compound & symmetry & case & method & remark & result \\
\hline
CoIn2 & Fddd & (100) surface, 6.4 Å film & DFT-r2SCAN & doubtful & density of states within about 0.2 eV of the Fermi level 0.439 states/eV per atom; spin polarisation near the Fermi level 9.67 % \\
Ru$_{3}$Ga$_{2}$Al(0 1 0) surface & #65 & 12.7 Å slab & r2SCAN+SOC & - & density of states within about 0.2 eV of the Fermi level 0.941 states/eV per atom \\
Rh$_{3}$Ni & #139 & - & DFT-PBEsol & - & density of states within about 0.2 eV of the Fermi level 1.529 states/eV per atom; mean Fermi velocity 3.097 10⁵ m/s; spin polarisation near the Fermi level -2.42 %; shear modulus (Hill average) 139.9 GPa; Young's modulus (Hill average) 358.1 GPa; elastic constant C11 391.0 GPa \\
AgSn$_{4}$Sb$_{5}$(0 0 1) surface & #139 & 15.0 Å slab & DFT-r2SCAN & - & density of states within about 0.2 eV of the Fermi level 0.412 states/eV per atom \\
TiW4 & I4/m & (101) surface, 8.6 Å film & mBEEF & - & density of states within about 0.2 eV of the Fermi level 0.837 states/eV per atom \\
Pd$_{6}$Ge$_{2}$Sb(10$\bar{1}$0) surface & #189 & 6.2 Å slab & HSE03 & - & density of states within about 0.2 eV of the Fermi level 0.264 states/eV per atom \\
FeCo4 & - & (0001) film, about 8 Å thick ({111} on the underlying cubic axes), with Ni for the outermost Co & rev-vdW-DF2+SOC & - & density of states within about 0.2 eV of the Fermi level 1.187 states/eV per atom; largest spin moment on one atom 2.469 μB; largest orbital moment on one atom, in size 0.079 μB \\
Ti2Ni & - & (101) film, about 14 Å thick ({310} on the underlying cubic axes), with Nb for the outermost Ti & DFT-r2SCAN & - & density of states within about 0.2 eV of the Fermi level 0.853 states/eV per atom \\
Ti$_{8}$Nb(1 1 0) surface & #139 & 18.4 Å slab & vdW-DF3-opt1 & - & density of states within about 0.2 eV of the Fermi level 1.851 states/eV per atom \\
MnAu$_{8}$Cu$_{2}$ & - & slab cut parallel to the (110) plane, slab thickness of about 8 Å, indexed in the ordered cell, Au atoms nearest the surface replaced with Ag & DFT-r2SCAN & - & density of states within about 0.2 eV of the Fermi level 0.340 states/eV per atom; largest spin moment on one atom 4.423 μB \\
Hf$_{4}$RhCu(1 0 1) surface & #123 & 12.2 Å slab & DFT-PBEsol & - & density of states within about 0.2 eV of the Fermi level 0.779 states/eV per atom \\
V3Se4 & P63/m & (0001) surface, 5.0 Å film & DFT-PBEsol & - & density of states within about 0.2 eV of the Fermi level 0.942 states/eV per atom \\
BaCrS$_{2}$ & #129 & - & r2SCAN+rVV10 & - & density of states within about 0.2 eV of the Fermi level 0.148 states/eV per atom; spin polarisation near the Fermi level 99.87 %; largest spin moment on one atom 3.461 μB \\
Cu$_{2}$HgSiSe$_{2}$Te$_{2}$(1 1 0) surface & #42 & 8.9 Å slab & DFT-r2SCAN & - & density of states within about 0.2 eV of the Fermi level 0.720 states/eV per atom \\
Nb$_{3}$MoRu$_{2}$ & - & slab cut parallel to the (010) plane, parent-cubic {110} orientation, thickness of about 13 Å, with replacement of the outermost ruthenium by iridium & BLYP & - & density of states within about 0.2 eV of the Fermi level 0.700 states/eV per atom \\
HfPdNiAl & P63mc & (10-10) surface, 10.8 Å film & DFT-HSE06 & - & density of states within about 0.2 eV of the Fermi level 0.358 states/eV per atom \\